Calculated properties

Nb2MoCu (P4/mmm); r2SCAN meta-GGA; bulk resistivity at room temperature 26.0 μΩ cm
Ba4MgZn3Ge4 (I-42m); HSE06 hybrid DFT; average volume per atom 27.2 Å³/atom
Co<sub>4</sub>Ni<sub>2</sub>AlIn<sub>5</sub> (I4/mmm); AM05 (remark: doubtful: it includes the strain energy of another functional's geometry); formation energy per atom -0.08 eV/atom
LaScNi<sub>2</sub>Al<sub>2</sub> (P-3m1); DFT-LDA; D(E) averaged from about 0.2 eV below to about 0.2 eV above E<sub>F</sub> 0.777 states/eV per atom